Formula, Space group, Case, Theory, Remark, top zone-centre optical mode [cm⁻¹]
CuNiRhZr, "Pmmm, No. 47", -, r²SCAN, without LO-TO splitting, 239
AlIn2As2P, "Cm, No. 8", -, GGA-PBEsol, without LO-TO splitting, 407
InTi2LaC, "P4/mmm, No. 123", at the lattice parameters of LaTi2AlC, GGA-PBEsol, without LO-TO splitting, 547
Ta2W3C5, "P-6m2, No. 187", -, SevenNet-0 (machine-learned potential), without LO-TO splitting, 641
CuZrSi2, "P4/nmm, No. 129", at the lattice parameters of ZrCuGe2, GGA-PBEsol, without LO-TO splitting, 329
CdMgSTe, "P3m1, No. 156", under uniaxial strain of +1% in the [0001] direction, HSEsol, without LO-TO splitting, 349
calcium monotelluride, "P6_3/mmc, No. 194", -, HSE, without LO-TO splitting, 252
V2BaKO6, "Fm-3m, No. 225", -, PET-OMat-S (machine-learned potential), without LO-TO splitting, 480
strontium digermanide, "I4_1/amd, No. 141", -, SevenNet-0 (machine-learned potential), without LO-TO splitting, 182
lutetium oxide fluoride, "Pnma, No. 62", -, GGA-PBEsol, without LO-TO splitting, 603
Zn2BeMgSe4, "P3m1, No. 156", -, r²SCAN, without LO-TO splitting, 516
Mn2IrGe, P4/mmm, -, PET-OMat-S (machine-learned potential), without LO-TO splitting, 266
B11 CuTi, -, "+4.5% shear, axes [100] and [001]", PET-OMAD-S (machine-learned potential), without LO-TO splitting, 308
TiP, Fm-3m, on the lattice of AlP, HSE, without LO-TO splitting, 316
WRuNi2, I4/mmm, -, MACE-MPA-0 (machine-learned potential), without LO-TO splitting, 213
Ge4SSeTe2, "R3m, No. 160", under 3 GPa pressure, PET-MAD-S 1.6 (machine-learned potential), without LO-TO splitting, 243